{"compound": "Zn4Cd2S3Se3", "space_group": "Pmm2", "system": "bismuth-on-selenium substitution (site 2 of 3), 1 in 6", "method": "optPBE-vdW", "remark": "doubtful", "substitutional energy [eV]": 2.59}
{"compound": "cubic antiperovskite copper palladium nitride", "system": "phosphorus-on-nitrogen substitution, 1 in 7", "method": "DFT-HSE06", "substitutional energy [eV]": -0.62}